Formula  Symmetry  System  Functional  Remark  Result
monoclinic SnGe$_{13}$  #8  -  DFT (PBEsol)  -  a-axis length 7.037 Å; unit-cell parameter b 4.062 Å; c 23.31 Å
orthorhombic CrGa$_{2}$Sb$_{2}$  #72  (010)-oriented surface, 11.7 Å thick layer  hybrid DFT (HSE06)  -  calculated energy band gap 0.00 eV
monoclinic Ti$_{4}$NbAl$_{5}$  #8  $\mathrm{Cd_{Al}}$ defect (next to 6 Al, 2 Nb and 4 Ti), sublattice concentration 1/15  r²SCAN+rVV10  doubtful: it includes the strain energy of another functional's geometry  substitution energy 0.96 eV
monoclinic ScPb$_{2}$BiO$_{6}$  #14  -  DFT (PBEsol)  -  reciprocal of the direction-averaged inverse hole effective mass 2.167 m₀; modulus of rigidity (Hill average) 59.41 GPa; isotropic Young's modulus in the Voigt–Reuss–Hill (VRH) scheme 156.3 GPa; polycrystalline Poisson's ratio ν (Hill average) 0.316; longitudinal sound velocity v$_{l}$ (polycrystalline) 4.923 km/s